Relaxed structures from a DFT study of Au on Zn's site in ZnSe (F-43m)

They can include metastable forms and reference structures, such as a clean host or a free molecule. Learned potentials proposed many of the starting structures, and made any amorphous part.

A periodic cell (AuSe108Zn107, net moment 1 μB), relaxed in HSE06:
216
Lattice="0 16.9995 0 -16.9995 0 0 0 0 16.9995" pbc="T T T"
Zn -5.673 0.002 0.002
Zn -8.498 2.837 0
Zn -2.913 2.906 0.029
Zn -5.692 5.693 0.008
Zn -14.163 8.501 0
Zn -8.502 8.497 0.002
Zn -2.837 8.502 0.001
Zn -11.307 11.308 0.008
Zn 0.002 11.327 0.002
Zn -14.094 14.087 0.031
Zn -2.88 14.12 0.011
Zn -8.497 14.163 0.001
Se -9.911 1.417 1.417
Se -4.267 1.421 1.425
Se -15.521 1.477 1.367
Se -12.726 4.274 1.418
Se -7.088 4.254 1.422
Se -1.427 4.273 1.417
Se -15.582 7.088 1.417
Se -9.913 7.087 1.423
Se -4.255 7.09 1.421
Se -12.746 9.911 1.422
Se -7.093 9.906 1.424
Se -1.419 9.915 1.42
Se -15.578 12.733 1.425
Se -9.909 12.744 1.421
Se -4.287 12.713 1.429
Se -1.49 15.509 1.425
Se -12.726 15.572 1.417
Se -7.085 15.581 1.42
Zn -8.498 -0.001 2.837
Zn -11.33 2.832 2.831
Zn -5.677 2.835 2.843
Zn -0.014 2.825 2.795
Zn -14.168 5.669 2.831
Zn -8.504 5.665 2.84
Zn -2.839 5.68 2.845
Zn -11.335 8.496 2.84
Zn -5.67 8.5 2.843
Zn -0.001 8.502 2.837
Zn -14.165 11.322 2.843
Zn -8.499 11.329 2.843
Zn -2.839 11.326 2.84
Zn -11.319 14.16 2.845
Zn -5.674 14.16 2.84
Zn -0.026 14.153 2.813
Zn -14.173 16.985 2.796
Zn -2.846 16.973 2.813
Se -12.763 1.411 4.229
Se -1.417 1.405 4.218
Se -15.588 4.236 4.229
Se -15.595 15.582 4.218
Se -7.088 1.416 4.259
Se -9.92 4.247 4.254
Se -4.251 4.25 4.252
Se -12.753 7.079 4.254
Se -7.086 7.08 4.256
Se -1.416 7.088 4.258
Se -15.584 9.911 4.259
Se -9.92 9.914 4.256
Se -4.253 9.912 4.261
Se -12.75 12.749 4.252
Se -7.088 12.746 4.261
Se -1.421 12.737 4.258
Se -9.912 15.584 4.258
Se -4.263 15.578 4.258
Zn -0.002 -0.002 5.647
Zn -2.824 2.822 5.649
Zn -14.177 14.175 5.65
Zn -11.344 0 5.66
Zn -14.174 2.826 5.656
Zn -8.505 2.832 5.672
Zn -11.337 5.663 5.67
Zn -5.667 5.664 5.67
Zn 0 5.656 5.659
Zn -14.168 8.495 5.672
Zn -8.501 8.499 5.671
Zn -2.833 8.501 5.677
Zn -11.336 11.333 5.671
Zn -5.665 11.334 5.675
Zn -0.002 11.331 5.673
Zn -8.498 14.166 5.677
Zn -2.835 14.165 5.664
Zn -5.669 16.998 5.673
Se -15.588 1.411 7.075
Se -9.927 1.414 7.082
Se -4.241 1.415 7.079
Se -12.758 4.242 7.076
Se -7.084 4.247 7.085
Se -1.415 4.239 7.077
Se -15.585 7.073 7.082
Se -9.919 7.08 7.083
Se -4.25 7.08 7.087
Se -12.753 9.916 7.085
Se -7.084 9.916 7.086
Se -1.417 9.919 7.092
Se -9.92 12.75 7.087
Se -15.585 12.759 7.079
Se -4.247 12.752 7.089
Se -12.76 15.585 7.077
Se -7.08 15.583 7.092
Se -1.414 15.586 7.076
Zn -14.173 0 8.5
Zn -8.502 0.002 8.497
Zn -2.826 0 8.5
Zn -11.343 2.83 8.5
Zn -5.66 2.831 8.494
Zn 0 2.826 8.5
Zn -14.17 5.657 8.5
Zn -8.501 5.665 8.498
Zn -2.83 5.66 8.494
Zn -11.334 8.499 8.498
Zn -5.665 8.501 8.501
Zn 0.001 8.498 8.497
Zn -14.169 11.34 8.494
Zn -8.499 11.335 8.501
Zn -2.829 11.343 8.509
Zn -11.34 14.17 8.495
Zn -5.657 14.171 8.509
Zn 0 14.174 8.5
Se -12.758 1.416 9.92
Se -7.078 1.416 9.911
Se -1.412 1.413 9.925
Se -15.584 4.242 9.92
Se -9.92 4.247 9.909
Se -4.247 4.247 9.914
Se -12.752 7.08 9.909
Se -7.084 7.083 9.913
Se -1.417 7.084 9.908
Se -15.584 9.922 9.911
Se -9.917 9.916 9.913
Se -4.248 9.921 9.915
Se -12.753 12.753 9.914
Se -7.079 12.752 9.915
Se -1.414 12.763 9.926
Se -15.587 15.588 9.925
Se -9.916 15.583 9.909
Se -4.237 15.586 9.926
Zn -11.328 0.001 11.324
Zn -5.662 0.003 11.334
Zn -14.175 2.825 11.349
Zn -8.497 2.834 11.322
Zn -2.832 2.834 11.335
Zn -11.334 5.666 11.326
Zn -5.664 5.667 11.326
Zn 0.001 5.672 11.324
Zn -14.166 8.503 11.322
Zn -8.498 8.501 11.329
Zn -2.831 8.502 11.327
Zn -16.997 11.338 11.335
Zn -11.333 11.335 11.326
Zn -5.661 11.338 11.333
Zn -14.166 14.168 11.336
Zn -8.498 14.169 11.327
Zn -16.996 0.003 11.355
Zn -2.818 14.182 11.359
Se -9.909 1.417 12.739
Se -12.748 4.252 12.746
Se -7.085 4.253 12.739
Se -1.42 4.266 12.74
Se -15.583 7.091 12.739
Se -9.917 7.083 12.74
Se -4.252 7.089 12.74
Se -12.747 9.915 12.739
Se -7.081 9.919 12.743
Se -1.415 9.918 12.745
Se -9.911 12.748 12.74
Se -12.734 15.58 12.741
Se -7.082 15.585 12.745
Se -15.585 1.415 12.782
Se -4.248 1.421 12.757
Se -15.579 12.753 12.758
Se -4.246 12.754 12.753
Se -1.403 15.597 12.794
Zn -8.498 0.001 14.162
Zn -2.835 0.014 14.204
Zn -11.317 2.841 14.153
Zn -5.675 2.839 14.163
Zn -0.005 2.862 14.173
Zn -14.159 5.683 14.153
Zn -8.498 5.67 14.157
Zn -2.838 5.677 14.161
Zn -11.33 8.502 14.157
Zn -5.666 8.503 14.16
Zn 0.001 8.502 14.162
Zn -14.161 11.325 14.163
Zn -8.497 11.334 14.16
Zn -2.83 11.332 14.165
Zn -16.986 14.166 14.204
Zn -11.323 14.162 14.162
Zn -5.668 14.17 14.165
Zn -14.138 16.996 14.173
Se -12.723 1.425 15.574
Se -7.086 1.419 15.581
Se -1.503 1.552 15.586
Se -15.575 4.276 15.574
Se -9.909 4.256 15.578
Se -4.292 4.294 15.572
Se -12.744 7.091 15.578
Se -7.092 7.095 15.574
Se -1.419 7.089 15.58
Se -15.581 9.914 15.581
Se -9.905 9.908 15.574
Se -4.252 9.915 15.579
Se -12.707 12.708 15.573
Se -7.084 12.748 15.579
Se -1.421 12.743 15.591
Se -15.448 15.497 15.588
Se -9.91 15.58 15.58
Se -4.257 15.579 15.591
Au -0.007 16.994 16.9
Zn -11.322 -0.001 16.997
Zn -14.113 2.886 16.96
Zn -11.318 5.682 16.991
Zn -0.001 5.678 16.997
Zn -5.687 11.313 16.996

A periodic cell (AuSe108Zn107, charge +1, net moment 2 μB), relaxed in HSE06:
216
Lattice="0 16.9995 0 -16.9995 0 0 0 0 16.9995" pbc="T T T"
Zn -5.683 0 0.006
Zn -8.5 2.838 0
Zn -2.843 2.828 0.04
Zn -5.66 5.663 0.006
Zn -14.168 8.503 -0.001
Zn -8.502 8.493 0.001
Zn -2.832 8.503 0.002
Zn -11.332 11.331 0.002
Zn -5.677 11.322 0.001
Zn -0.002 11.336 0.002
Zn -2.872 14.147 0.006
Zn -14.147 14.166 0.008
Zn -8.499 14.163 0.001
Au -0.026 16.814 0.024
Se -15.559 1.429 1.418
Se -9.912 1.418 1.416
Se -4.268 1.416 1.429
Se -12.756 4.241 1.414
Se -7.086 4.255 1.416
Se -1.416 4.251 1.416
Se -15.585 7.085 1.415
Se -9.926 7.082 1.416
Se -4.247 7.084 1.416
Se -12.758 9.924 1.414
Se -7.089 9.908 1.419
Se -1.416 9.922 1.417
Se -9.917 12.747 1.415
Se -4.268 12.737 1.432
Se -15.595 12.777 1.41
Se -12.739 15.586 1.41
Se -7.088 15.58 1.421
Se -1.545 15.555 1.547
Zn -8.5 0.001 2.838
Zn -11.329 2.832 2.829
Zn -5.683 2.846 2.845
Zn -0.039 2.828 2.844
Zn -14.172 5.667 2.827
Zn -8.506 5.672 2.834
Zn -2.84 5.672 2.84
Zn -11.342 8.502 2.83
Zn -5.671 8.495 2.836
Zn -0.002 8.503 2.832
Zn -14.173 11.344 2.828
Zn -8.506 11.325 2.835
Zn -2.84 11.323 2.841
Zn -11.326 14.159 2.838
Zn -5.686 14.159 2.844
Zn -14.152 16.96 2.849
Zn -2.928 0.029 2.929
Zn -0.005 14.146 2.874
Se -12.759 1.418 4.241
Se -15.586 4.233 4.235
Se -9.923 4.251 4.247
Se -12.757 7.08 4.243
Se -1.416 7.084 4.247
Se -15.586 9.924 4.243
Se -9.924 9.911 4.249
Se -12.754 12.752 4.247
Se -9.918 15.583 4.25
Se -7.09 1.42 4.255
Se -1.429 1.417 4.269
Se -4.253 4.253 4.253
Se -7.088 7.081 4.251
Se -4.255 9.909 4.255
Se -7.095 12.739 4.257
Se -1.432 12.736 4.269
Se -15.591 15.583 4.258
Se -4.3 15.566 4.3
Zn -5.698 0.008 5.698
Zn -0.006 -0.001 5.684
Zn -14.171 2.831 5.671
Zn -8.505 2.839 5.668
Zn -2.845 2.847 5.684
Zn -11.336 5.671 5.663
Zn -5.671 5.67 5.671
Zn -0.006 5.663 5.661
Zn -14.17 8.503 5.658
Zn -8.504 8.499 5.667
Zn -2.836 8.495 5.671
Zn -11.338 11.329 5.665
Zn -5.671 11.326 5.672
Zn -0.001 11.321 5.678
Zn -14.164 14.159 5.674
Zn -8.506 14.161 5.671
Zn -2.844 14.159 5.686
Zn -11.334 16.993 5.666
Se -15.584 1.417 7.086
Se -9.92 1.418 7.079
Se -4.255 1.42 7.09
Se -12.753 4.251 7.076
Se -7.085 4.251 7.085
Se -1.416 4.255 7.087
Se -15.585 7.081 7.072
Se -9.92 7.081 7.081
Se -4.251 7.081 7.088
Se -12.754 9.913 7.078
Se -7.086 9.911 7.087
Se -1.419 9.908 7.09
Se -15.585 12.747 7.084
Se -9.921 12.743 7.083
Se -4.256 12.739 7.095
Se -12.751 15.583 7.082
Se -7.098 15.575 7.098
Se -1.421 15.58 7.088
Zn -14.162 0.002 8.499
Zn -8.502 0.004 8.502
Zn -2.838 0.001 8.5
Zn -11.33 2.84 8.493
Zn -5.668 2.839 8.505
Zn 0 2.838 8.5
Zn -14.166 5.674 8.492
Zn -8.5 5.67 8.5
Zn -2.834 5.672 8.506
Zn -11.334 8.501 8.497
Zn -5.667 8.499 8.504
Zn -0.001 8.493 8.502
Zn -14.167 11.328 8.497
Zn -8.501 11.33 8.501
Zn -2.835 11.325 8.506
Zn -11.332 14.162 8.497
Zn -5.671 14.161 8.506
Zn -0.001 14.163 8.5
Se -12.743 1.421 9.907
Se -7.079 1.418 9.921
Se -1.416 1.418 9.913
Se -15.583 4.259 9.909
Se -9.914 4.252 9.914
Se -4.247 4.251 9.923
Se -12.75 7.085 9.913
Se -7.081 7.081 9.92
Se -1.415 7.082 9.926
Se -15.583 9.915 9.917
Se -9.916 9.913 9.917
Se -4.249 9.911 9.924
Se -12.748 12.743 9.911
Se -7.083 12.743 9.921
Se -1.415 12.747 9.917
Se -15.58 15.582 9.911
Se -9.908 15.577 9.908
Se -4.25 15.583 9.918
Zn -16.993 0.003 11.315
Zn -11.307 0.012 11.307
Zn -8.493 2.84 11.331
Zn -2.829 2.832 11.329
Zn -14.151 2.853 11.31
Zn -16.994 5.667 11.335
Zn -11.327 5.674 11.327
Zn -5.663 5.671 11.337
Zn -14.165 8.499 11.331
Zn -8.497 8.501 11.334
Zn -2.83 8.502 11.342
Zn -11.331 11.329 11.331
Zn -5.665 11.329 11.338
Zn -0.002 11.331 11.332
Zn -14.16 14.165 11.318
Zn -8.497 14.162 11.332
Zn -2.838 14.159 11.326
Zn -5.666 16.993 11.334
Se -15.568 1.427 12.721
Se -9.907 1.421 12.743
Se -12.744 4.257 12.744
Se -12.749 9.915 12.749
Se -9.911 12.743 12.748
Se -15.574 12.754 12.748
Se -12.709 15.573 12.71
Se -1.41 15.586 12.739
Se -4.241 1.418 12.759
Se -1.414 4.242 12.756
Se -7.076 4.251 12.753
Se -15.583 7.086 12.751
Se -9.913 7.085 12.75
Se -4.243 7.08 12.758
Se -7.078 9.913 12.754
Se -1.414 9.924 12.758
Se -4.247 12.753 12.754
Se -7.082 15.583 12.751
Zn -14.075 0.051 14.075
Zn -16.958 2.842 14.143
Zn -0.008 14.165 14.147
Zn -8.499 0.002 14.162
Zn -5.671 2.831 14.171
Zn -11.31 2.853 14.151
Zn -14.157 5.676 14.157
Zn -8.492 5.674 14.166
Zn -2.827 5.667 14.172
Zn -11.331 8.499 14.165
Zn -5.658 8.503 14.171
Zn 0.001 8.503 14.168
Zn -14.165 11.327 14.165
Zn -8.497 11.328 14.167
Zn -2.828 11.345 14.174
Zn -11.318 14.165 14.16
Zn -5.673 14.159 14.165
Zn -2.849 16.96 14.151
Se -15.472 15.604 15.472
Se -12.721 1.427 15.568
Se -7.086 1.417 15.584
Se -1.417 1.429 15.558
Se -4.235 4.233 15.587
Se -15.578 4.256 15.578
Se -9.909 4.259 15.583
Se -12.751 7.086 15.583
Se -7.072 7.081 15.585
Se -1.415 7.085 15.585
Se -15.585 9.923 15.585
Se -9.917 9.915 15.583
Se -4.243 9.924 15.586
Se -7.083 12.747 15.585
Se -12.748 12.754 15.574
Se -1.409 12.777 15.595
Se -9.911 15.582 15.58
Se -4.258 15.583 15.591
Zn -11.315 0.003 16.993
Zn -14.144 2.841 16.958
Zn -16.997 5.673 16.997
Zn -11.336 5.667 16.994

A periodic cell (AuSe108Zn107, net moment 1 μB), relaxed in HSE06:
216
Lattice="0 16.9995 0 -16.9995 0 0 0 0 16.9995" pbc="T T T"
Zn -11.322 0.001 0.001
Au -0.008 0.088 0.007
Zn -14.139 2.823 0.004
Zn -8.498 2.836 -0.001
Zn -11.329 5.673 -0.001
Zn -14.174 8.498 0
Zn -8.502 8.501 -0.001
Zn -2.826 8.498 0
Zn -11.344 11.338 0
Zn -5.669 11.325 0.002
Zn -0.002 11.352 0.002
Zn -14.173 14.202 0.013
Zn -8.498 14.161 0.001
Zn -2.848 14.186 0.026
Zn -5.673 16.996 -0.001
Se -9.91 1.418 1.419
Se -4.258 1.408 1.421
Se -1.404 4.204 1.403
Se -12.735 4.257 1.42
Se -7.083 4.253 1.415
Se -15.587 7.073 1.412
Se -9.917 7.089 1.417
Se -4.237 7.072 1.414
Se -12.761 9.922 1.415
Se -7.081 9.906 1.417
Se -1.414 9.923 1.414
Se -9.912 12.74 1.416
Se -4.263 12.741 1.422
Se -15.595 12.781 1.417
Se -12.726 15.581 1.427
Se -7.086 15.578 1.419
Se -15.451 1.407 1.501
Se -1.493 15.573 1.494
Zn -16.987 2.793 2.833
Zn -11.323 2.836 2.837
Zn -5.669 2.833 2.831
Zn -2.818 5.639 2.818
Zn -14.167 5.662 2.831
Zn -8.498 5.672 2.831
Zn -11.341 8.504 2.83
Zn -5.657 8.489 2.829
Zn 0 8.498 2.826
Zn -14.178 11.349 2.824
Zn -8.498 11.321 2.833
Zn -2.835 11.334 2.835
Zn -11.319 14.153 2.839
Zn -5.675 14.158 2.839
Zn -0.026 14.185 2.848
Zn -8.498 16.997 2.837
Zn -14.094 16.968 2.912
Zn -2.883 16.989 2.882
Se -15.58 4.24 4.247
Se -4.246 4.246 4.246
Se -12.754 7.084 4.247
Se -7.08 7.083 4.248
Se -1.414 7.072 4.237
Se -15.585 9.919 4.241
Se -9.92 9.911 4.25
Se -4.247 9.909 4.247
Se -12.707 1.426 4.292
Se -7.085 1.419 4.252
Se -1.421 1.407 4.257
Se -9.911 4.258 4.251
Se -12.75 12.746 4.251
Se -7.088 12.737 4.254
Se -1.422 12.74 4.263
Se -15.578 15.573 4.267
Se -9.91 15.577 4.255
Se -4.288 15.569 4.288
Zn -5.688 0.002 5.688
Zn -14.162 2.835 5.675
Zn -8.497 2.839 5.666
Zn -2.831 2.833 5.668
Zn -16.997 5.663 5.661
Zn -11.333 5.672 5.664
Zn -5.662 5.666 5.662
Zn -14.17 8.504 5.659
Zn -8.499 8.497 5.665
Zn -2.829 8.489 5.657
Zn -11.336 11.327 5.667
Zn -5.666 11.323 5.666
Zn -0.002 11.325 5.669
Zn -14.165 14.155 5.678
Zn -8.5 14.155 5.67
Zn -2.84 14.158 5.674
Zn -11.308 16.99 5.692
Zn 0.001 16.996 5.673
Se -15.581 1.417 7.086
Se -9.905 1.424 7.092
Se -4.252 1.419 7.085
Se -12.748 4.259 7.085
Se -7.081 4.256 7.081
Se -1.415 4.253 7.082
Se -15.584 7.087 7.077
Se -9.917 7.085 7.083
Se -4.248 7.083 7.079
Se -12.753 9.913 7.083
Se -7.084 9.912 7.084
Se -1.417 9.906 7.081
Se -15.584 12.739 7.088
Se -9.92 12.742 7.086
Se -4.254 12.737 7.088
Se -12.746 15.576 7.089
Se -7.094 15.573 7.094
Se -1.419 15.578 7.085
Zn -14.163 -0.001 8.499
Zn -11.33 2.841 8.498
Zn -5.666 2.839 8.497
Zn 0 2.836 8.498
Zn -14.166 5.676 8.497
Zn -8.499 5.67 8.498
Zn -2.831 5.672 8.498
Zn -11.335 8.5 8.5
Zn -5.665 8.497 8.499
Zn 0.001 8.501 8.501
Zn -14.168 11.325 8.505
Zn -8.501 11.327 8.501
Zn -2.833 11.321 8.498
Zn -11.335 14.158 8.504
Zn -5.67 14.155 8.5
Zn -0.001 14.161 8.498
Zn -8.503 16.996 8.502
Zn -2.837 16.997 8.498
Se -12.744 1.42 9.909
Se -7.093 1.424 9.904
Se -1.42 1.418 9.91
Se -15.583 4.259 9.909
Se -9.917 4.258 9.917
Se -4.252 4.258 9.911
Se -12.753 7.089 9.92
Se -7.084 7.085 9.917
Se -1.417 7.089 9.917
Se -15.586 9.916 9.927
Se -9.92 9.915 9.919
Se -4.25 9.911 9.92
Se -12.753 12.743 9.92
Se -7.086 12.742 9.92
Se -1.416 12.74 9.912
Se -15.582 15.581 9.911
Se -9.913 15.575 9.913
Se -4.255 15.577 9.91
Zn -11.317 0.008 11.317
Zn -0.001 0.001 11.322
Zn -14.16 2.845 11.317
Zn -8.498 2.841 11.329
Zn -2.838 2.836 11.323
Zn -11.334 5.673 11.334
Zn -5.664 5.672 11.333
Zn 0.001 5.674 11.328
Zn -14.17 8.498 11.343
Zn -8.501 8.5 11.335
Zn -2.83 8.504 11.34
Zn -11.337 11.328 11.337
Zn -5.667 11.328 11.336
Zn -0.001 11.339 11.344
Zn -14.168 14.167 11.33
Zn -8.504 14.158 11.335
Zn -2.839 14.153 11.32
Zn -5.692 16.99 11.307
Se -15.575 1.424 12.724
Se -9.909 1.42 12.744
Se -4.292 1.426 12.706
Se -12.748 4.252 12.748
Se -7.086 4.259 12.747
Se -1.42 4.257 12.734
Se -4.251 12.746 12.75
Se -12.725 15.579 12.725
Se -7.089 15.576 12.745
Se -1.427 15.582 12.727
Se -15.584 7.078 12.758
Se -9.92 7.089 12.752
Se -4.247 7.084 12.753
Se -12.758 9.922 12.758
Se -7.084 9.913 12.753
Se -1.415 9.922 12.76
Se -9.92 12.743 12.753
Se -15.588 12.769 12.763
Zn -14.111 0.039 14.111
Zn -0.005 2.824 14.139
Zn -2.912 16.969 14.094
Zn -8.499 -0.001 14.162
Zn -11.317 2.845 14.159
Zn -5.675 2.835 14.161
Zn -14.175 5.649 14.175
Zn -8.497 5.676 14.166
Zn -2.832 5.662 14.166
Zn -11.343 8.498 14.17
Zn -5.66 8.504 14.169
Zn -0.001 8.498 14.174
Zn -14.174 11.341 14.174
Zn -8.505 11.325 14.168
Zn -2.824 11.349 14.178
Zn -11.33 14.167 14.168
Zn -5.677 14.155 14.165
Zn -0.013 14.204 14.174
Se -1.503 1.41 15.451
Se -15.518 15.631 15.52
Se -12.723 1.424 15.574
Se -7.086 1.417 15.581
Se -15.586 4.215 15.585
Se -4.248 4.241 15.579
Se -9.909 4.259 15.583
Se -12.759 7.078 15.584
Se -7.078 7.087 15.584
Se -1.412 7.073 15.587
Se -15.589 9.923 15.589
Se -9.927 9.916 15.585
Se -4.241 9.92 15.585
Se -7.088 12.739 15.584
Se -12.763 12.768 15.588
Se -1.417 12.781 15.595
Se -9.912 15.581 15.582
Se -4.268 15.574 15.578
Zn -2.835 2.794 16.985
Zn -16.997 5.643 16.997
Zn -5.662 5.664 16.997

A periodic cell (AuSe108Zn107, charge -1), relaxed in HSE06:
216
Lattice="0 16.9995 0 -16.9995 0 0 0 0 16.9995" pbc="T T T"
Zn -11.348 0 -0.001
Zn -5.65 0.001 -0.001
Zn -14.163 2.836 0.024
Zn -8.5 2.831 -0.001
Zn -11.323 5.677 -0.001
Zn -5.676 5.677 -0.001
Zn 0 5.651 -0.001
Zn -14.169 8.5 -0.001
Zn -8.5 8.5 -0.001
Zn -2.83 8.5 -0.001
Zn -11.323 11.323 -0.001
Zn -5.677 11.323 -0.001
Zn 0 11.349 -0.001
Zn -8.499 14.169 -0.001
Zn -2.837 14.163 0.023
Au -0.008 16.992 0.006
Se -9.918 1.417 1.415
Se -4.243 1.419 1.417
Se -1.418 4.244 1.417
Se -12.726 4.273 1.419
Se -7.084 4.251 1.417
Se -15.583 7.081 1.415
Se -9.91 7.09 1.42
Se -4.25 7.085 1.417
Se -12.748 9.915 1.417
Se -7.089 9.91 1.42
Se -1.416 9.92 1.415
Se -9.914 12.75 1.417
Se -4.273 12.726 1.419
Se -15.581 12.757 1.417
Se -12.756 15.582 1.417
Se -7.08 15.584 1.415
Se -15.516 1.483 1.481
Se -1.487 15.512 1.487
Zn -14.163 0.026 2.834
Zn -8.499 0 2.83
Zn -16.973 2.836 2.834
Zn -11.335 2.836 2.835
Zn -5.659 2.827 2.825
Zn -14.164 5.665 2.835
Zn -8.498 5.666 2.833
Zn -2.826 5.659 2.825
Zn -11.334 8.501 2.833
Zn -5.665 8.499 2.833
Zn 0 8.5 2.83
Zn -14.173 11.341 2.825
Zn -8.501 11.335 2.833
Zn -2.835 11.336 2.835
Zn -11.34 14.174 2.825
Zn -5.664 14.165 2.835
Zn -0.023 14.162 2.837
Zn -2.837 16.976 2.837
Se -7.084 1.419 4.25
Se -1.417 1.419 4.242
Se -4.249 4.25 4.248
Se -1.418 7.085 4.25
Se -15.581 9.916 4.25
Se -12.75 12.751 4.248
Se -15.581 15.583 4.242
Se -9.914 15.582 4.25
Se -12.726 1.421 4.272
Se -15.579 4.274 4.272
Se -9.913 4.254 4.252
Se -12.746 7.087 4.252
Se -7.082 7.083 4.251
Se -9.916 9.917 4.251
Se -4.253 9.914 4.252
Se -7.086 12.747 4.252
Se -1.419 12.726 4.273
Se -4.273 15.58 4.273
Zn 0 0 5.65
Zn -11.323 0 5.676
Zn -5.677 0 5.676
Zn -14.164 2.836 5.663
Zn -8.498 2.835 5.664
Zn -2.826 2.827 5.658
Zn -11.332 5.667 5.666
Zn -5.663 5.664 5.663
Zn 0 5.677 5.676
Zn -14.165 8.501 5.664
Zn -8.499 8.5 5.665
Zn -2.834 8.499 5.664
Zn -11.336 11.336 5.663
Zn -5.666 11.333 5.666
Zn 0 11.323 5.676
Zn -14.173 14.174 5.658
Zn -8.501 14.166 5.664
Zn -2.835 14.165 5.663
Se -15.583 1.417 7.08
Se -9.909 1.421 7.089
Se -4.25 1.419 7.083
Se -12.746 4.254 7.085
Se -7.082 4.252 7.082
Se -1.418 4.251 7.084
Se -15.578 7.09 7.089
Se -9.915 7.085 7.083
Se -4.252 7.084 7.082
Se -12.747 9.917 7.082
Se -7.084 9.916 7.083
Se -1.42 9.91 7.089
Se -15.581 12.749 7.083
Se -9.916 12.748 7.082
Se -4.253 12.747 7.085
Se -12.748 15.582 7.084
Se -7.089 15.579 7.089
Se -1.416 15.584 7.08
Zn -14.169 0 8.499
Zn -8.5 0 8.499
Zn -2.83 0.001 8.499
Zn -11.334 2.835 8.5
Zn -5.665 2.835 8.498
Zn 0 2.831 8.499
Zn -14.165 5.666 8.5
Zn -8.499 5.666 8.499
Zn -2.834 5.666 8.498
Zn -11.333 8.5 8.499
Zn -5.666 8.5 8.499
Zn 0 8.5 8.499
Zn -14.165 11.335 8.498
Zn -8.499 11.334 8.499
Zn -2.834 11.335 8.5
Zn -11.334 14.166 8.498
Zn -5.665 14.166 8.5
Zn 0 14.169 8.499
Se -12.748 1.419 9.914
Se -7.089 1.421 9.909
Se -1.416 1.417 9.918
Se -15.581 4.251 9.914
Se -9.916 4.252 9.916
Se -4.253 4.254 9.912
Se -12.747 7.083 9.916
Se -7.084 7.085 9.914
Se -1.42 7.09 9.909
Se -15.578 9.911 9.909
Se -9.915 9.916 9.914
Se -4.252 9.917 9.916
Se -12.746 12.747 9.912
Se -7.082 12.748 9.916
Se -1.418 12.75 9.914
Se -15.583 15.584 9.918
Se -9.91 15.579 9.909
Se -4.25 15.582 9.914
Zn -11.323 0 11.322
Zn -5.676 0 11.322
Zn 0 0 11.348
Zn -14.173 2.827 11.34
Zn -8.501 2.835 11.333
Zn -2.835 2.836 11.334
Zn -11.336 5.664 11.335
Zn -5.667 5.667 11.332
Zn 0 5.677 11.322
Zn -14.165 8.499 11.333
Zn -8.499 8.5 11.333
Zn -2.834 8.502 11.333
Zn -11.332 11.333 11.332
Zn -5.663 11.336 11.335
Zn 0 11.324 11.322
Zn -14.164 14.164 11.334
Zn -8.498 14.166 11.333
Zn -2.826 14.174 11.34
Se -9.915 1.419 12.748
Se -4.273 1.421 12.725
Se -12.75 4.25 12.749
Se -7.086 4.254 12.745
Se -1.42 4.273 12.726
Se -15.581 7.085 12.748
Se -9.916 7.083 12.747
Se -4.253 7.087 12.745
Se -12.746 9.914 12.745
Se -7.082 9.917 12.747
Se -1.418 9.916 12.748
Se -15.579 12.727 12.725
Se -9.913 12.747 12.745
Se -4.249 12.751 12.749
Se -12.726 15.58 12.726
Se -7.084 15.582 12.748
Se -15.581 1.419 12.755
Se -1.417 15.582 12.755
Zn -8.5 0 14.168
Zn -2.835 0.026 14.163
Zn -11.34 2.827 14.173
Zn -5.664 2.836 14.163
Zn -0.024 2.836 14.163
Zn -14.173 5.659 14.173
Zn -8.501 5.666 14.164
Zn -2.835 5.665 14.163
Zn -11.334 8.499 14.164
Zn -5.665 8.502 14.164
Zn 0 8.5 14.168
Zn -14.164 11.336 14.163
Zn -8.498 11.335 14.164
Zn -2.826 11.341 14.173
Zn -16.973 14.165 14.163
Zn -11.335 14.164 14.163
Zn -5.659 14.174 14.173
Zn -14.163 16.975 14.163
Se -1.482 1.484 15.516
Se -15.516 15.518 15.516
Se -12.755 1.419 15.58
Se -7.08 1.417 15.582
Se -15.581 4.244 15.58
Se -9.915 4.251 15.58
Se -4.273 4.274 15.578
Se -12.748 7.085 15.58
Se -7.089 7.09 15.578
Se -1.416 7.081 15.582
Se -15.583 9.919 15.582
Se -9.909 9.91 15.578
Se -4.25 9.916 15.58
Se -12.726 12.727 15.579
Se -7.084 12.749 15.58
Se -1.417 12.757 15.58
Se -9.918 15.584 15.582
Se -4.243 15.583 15.58
Zn -2.835 2.837 16.973
Zn -14.163 14.164 16.973
